## VS2 [R-3m]
r2SCAN+rVV10 results
plasma frequency: 0.66 eV
rms Fermi velocity: 1.76 ×10⁵ m/s
resistivity times mean free path: 263 ×10⁻¹⁶ Ω m²
lowest plasma frequency: 0.32 eV
highest plasma frequency: 0.77 eV
resistivity times mean free path along best axis: 195 ×10⁻¹⁶ Ω m²

## PdGaAl4 [I41/amd, No. 141]
r2SCAN results
plasma frequency: 5.57 eV
rms Fermi velocity: 10.0 ×10⁵ m/s
resistivity times mean free path: 17.1 ×10⁻¹⁶ Ω m²
lowest plasma frequency: 5.34 eV
highest plasma frequency: 6.01 eV
resistivity times mean free path along best axis: 15.4 ×10⁻¹⁶ Ω m²

## Zr2Pt3Zn [P4mm, No. 99]
r2SCAN results
plasma frequency: 3.97 eV
rms Fermi velocity: 5.34 ×10⁵ m/s
resistivity times mean free path: 17.6 ×10⁻¹⁶ Ω m²
lowest plasma frequency: 3.27 eV
highest plasma frequency: 4.27 eV
resistivity times mean free path along best axis: 15.4 ×10⁻¹⁶ Ω m²

## Sc8P3NSe4 [R-3m, No. 166]
r2SCAN results
plasma frequency: 3.31 eV
rms Fermi velocity: 4.51 ×10⁵ m/s
resistivity times mean free path: 21.6 ×10⁻¹⁶ Ω m²
lowest plasma frequency: 2.44 eV
highest plasma frequency: 3.66 eV
resistivity times mean free path along best axis: 17.8 ×10⁻¹⁶ Ω m²

## Ti2Rh6B [Fm-3m, No. 225]
r2SCAN results
plasma frequency: 4.57 eV
rms Fermi velocity: 4.41 ×10⁵ m/s
resistivity times mean free path: 11.0 ×10⁻¹⁶ Ω m²

## BaPtSb2 [Cmcm, No. 63]
r2SCAN+rVV10 results
plasma frequency: 3.84 eV
rms Fermi velocity: 7.27 ×10⁵ m/s
resistivity times mean free path: 25.1 ×10⁻¹⁶ Ω m²
lowest plasma frequency: 2.27 eV
highest plasma frequency: 4.63 eV
resistivity times mean free path along best axis: 17.8 ×10⁻¹⁶ Ω m²

## Sc6P3SeS2 [C2/m, No. 12]
r2SCAN results
plasma frequency: 4.37 eV
rms Fermi velocity: 6.08 ×10⁵ m/s
resistivity times mean free path: 16.4 ×10⁻¹⁶ Ω m²
lowest plasma frequency: 3.78 eV
highest plasma frequency: 4.74 eV
resistivity times mean free path along best axis: 14.4 ×10⁻¹⁶ Ω m²

## La3Ce2PuN6 [C2/m, No. 12]
r2SCAN results
plasma frequency: 2.64 eV
rms Fermi velocity: 2.92 ×10⁵ m/s
resistivity times mean free path: 27.0 ×10⁻¹⁶ Ω m²
lowest plasma frequency: 2.34 eV
highest plasma frequency: 2.81 eV
resistivity times mean free path along best axis: 22.2 ×10⁻¹⁶ Ω m²

## Pd2Se3 [R-3c]
r2SCAN results
plasma frequency: 3.51 eV
rms Fermi velocity: 4.56 ×10⁵ m/s
resistivity times mean free path: 19.1 ×10⁻¹⁶ Ω m²
lowest plasma frequency: 3.47 eV
highest plasma frequency: 3.52 eV
resistivity times mean free path along best axis: 18.5 ×10⁻¹⁶ Ω m²

## BaPtAuSn2 [P4/nmm]
r2SCAN results
plasma frequency: 4.67 eV
rms Fermi velocity: 6.77 ×10⁵ m/s
resistivity times mean free path: 16.1 ×10⁻¹⁶ Ω m²
lowest plasma frequency: 3.56 eV
highest plasma frequency: 5.13 eV
resistivity times mean free path along best axis: 13.2 ×10⁻¹⁶ Ω m²

## Zr6P5 [C2/m, No. 12]
r2SCAN results
plasma frequency: 2.72 eV
rms Fermi velocity: 3.36 ×10⁵ m/s
resistivity times mean free path: 24.7 ×10⁻¹⁶ Ω m²
lowest plasma frequency: 2.58 eV
highest plasma frequency: 2.79 eV
resistivity times mean free path along best axis: 23.4 ×10⁻¹⁶ Ω m²

## Sr2Pd3Sn5 [Ibam, No. 72]
r2SCAN results
plasma frequency: 3.50 eV
rms Fermi velocity: 5.70 ×10⁵ m/s
resistivity times mean free path: 24.1 ×10⁻¹⁶ Ω m²
lowest plasma frequency: 3.25 eV
highest plasma frequency: 3.65 eV
resistivity times mean free path along best axis: 22.5 ×10⁻¹⁶ Ω m²

## TaCoZn2 [P4mm, No. 99]
r2SCAN results
plasma frequency: 4.59 eV
rms Fermi velocity: 4.92 ×10⁵ m/s
resistivity times mean free path: 12.3 ×10⁻¹⁶ Ω m²
lowest plasma frequency: 3.99 eV
highest plasma frequency: 4.87 eV
resistivity times mean free path along best axis: 10.2 ×10⁻¹⁶ Ω m²

## Np2O2Cl5 [C2/m, No. 12]
r2SCAN+U results
plasma frequency: 1.36 eV
rms Fermi velocity: 4.25 ×10⁵ m/s
resistivity times mean free path: 113 ×10⁻¹⁶ Ω m²
lowest plasma frequency: 0.12 eV
highest plasma frequency: 2.35 eV
resistivity times mean free path along best axis: 37.9 ×10⁻¹⁶ Ω m²

## Au5Al2Bi [Immm, No. 71]
r2SCAN results
plasma frequency: 6.23 eV
rms Fermi velocity: 9.56 ×10⁵ m/s
resistivity times mean free path: 12.8 ×10⁻¹⁶ Ω m²
lowest plasma frequency: 4.56 eV
highest plasma frequency: 7.14 eV
resistivity times mean free path along best axis: 9.73 ×10⁻¹⁶ Ω m²

## V11FeB8 [P2/m, No. 10]
r2SCAN results
plasma frequency: 3.06 eV
rms Fermi velocity: 3.12 ×10⁵ m/s
resistivity times mean free path: 18.1 ×10⁻¹⁶ Ω m²
lowest plasma frequency: 2.53 eV
highest plasma frequency: 3.57 eV
resistivity times mean free path along best axis: 13.6 ×10⁻¹⁶ Ω m²